DFT results

hexagonal SrMgAu in P-62m by DFT-r2SCAN → intensity reflection coefficient at 450 nm 63 %, intensity reflection coefficient at 550 nm 66 %, intensity reflection coefficient at 633 nm 67 %, intensity reflection coefficient at 650 nm 66 %
hexagonal Y3Mg3AuAl2 in P-62m by DFT-r2SCAN → DOS at EF 0.41 per eV per atom
rock-salt LaS in Fm-3m by r2SCAN+rVV10 → wavelength of the dip in reflectivity 510 nm, reflectivity at the dip wavelength 16 %
Pu2BrF4 in R-3m by DFT-r2SCAN → magnetic moment 1.6 μB/atom